Simulation summary

Nd2O2S in #164, (10-11)-oriented surface, 6.0 Å film
functional: PBEsol
net spin moment: 1.20 Bohr magnetons per atom

Ba3CaMg in Cmcm, (010) surface, 12.1 Å film
functional: r2SCAN
vacuum work function: 2.36 eV

Se2Si in #72, tin replacing silicon, 25% Sn
functional: HSE06+D3
calculated width of the largest electronic gap close to E_F: 2.621 eV
calculated HOMO-LUMO energy gap ΔE_HL: 2.621 eV
experimental value: undoped Se2Si (phase not stated): band gap = 2.4 eV

Ba2LuO6Ta in #225, yttrium replacing barium, 1 in 8
functional: SevenNet-0 (machine-learned potential)
ΔE_sub: 0.50 eV

Ni4Si4Zr3 in #71, titanium replacing zirconium (12-fold site), 1 in 9
functional: r2SCAN+rVV10
ΔE_sub: 0.45 eV

AgCRuSc2 in #123, silicon replacing carbon, 1 in 6
functional: HSE06
DOS near E_F (about ±0.4 eV): 0.435 states/eV per atom

GeIn2STe2 in #107, (110)-oriented surface, 8.9 Å film
functional: SG4
remark: doubtful: the cell's symmetry or starting geometry may have kept it from a lower structure
DOS near E_F (about ±0.2 eV): 0.373 states/eV per atom

CuS4SbSn in #74
functional: r2SCAN
DOS near E_F (about ±0.4 eV): 0.219 states/eV per atom

Br5ClZr2 in #38, niobium replacing zirconium, 1 in 8
functional: r2SCAN+D3(BJ)
cell parameter a: 6.188 Å
length of lattice vector b: 11.72 Å
lattice constant c: 6.648 Å
average distance from the impurity site to the 6 nearest atoms: 2.626 Å
change in cell volume per atom: -1.000 %

Ga2Mg3Rh in #71, (010)-oriented surface, 8.8 Å film
functional: PBEsol
γ_surf: 1.03 J/m^2

AlNi4ZnZr2 in #164
functional: SevenNet-0 (machine-learned potential)
remark: without LO-TO splitting
highest optical phonon frequency at Γ: 307 cm^-1

hexagonal Laves phase V2Zr, (10-10)-oriented surface, 4.5 Å film
functional: HSE12s
calculated bandgap energy: 0.00 eV
experimental value: bulk V2Zr (Fd-3m): band gap = 0 eV (a metal, no gap)

TiVSi4 in C2/m
functional: HSE06
calculated bandgap energy: 0.00 eV

O2Pu2S in #164, (10-11)-oriented surface, 8.8 Å film
functional: TASK
net spin moment: 2.00 Bohr magnetons per atom

GaPt4Sn in #123
functional: MACE-MPA-0 (machine-learned potential)
isotropic shear modulus μ (Hill approximation): 35.69 GPa
polycrystalline Young's modulus (Hill): 99.20 GPa
elastic stiffness constant C11: 187.3 GPa
elastic stiffness constant C12: 165.7 GPa
elastic stiffness constant C13: 121.1 GPa
elastic stiffness constant C33: 174.4 GPa

Cl2GeY2 in #166, two-dimensional crystal, 3 layers
functional: rVV10
EA: 4.32 eV